First-principles data

DFT (r2SCAN) gives Ce3Y2O9 (C2, monoclinic) (non-spin-polarized) a volume per atom of 14.2 Å^3/atom.
phonons alone in PBEsol, at 300 K predicts that MgAg (I41/amd) has an electron mean free path λ (300 K) of 29.4 nm.